DFT results

FeNi15Sb4 (P4/mmm) was studied in r²SCAN, where its magnetization equals 0.30 T and its Fermi-level spin polarization equals -7 %.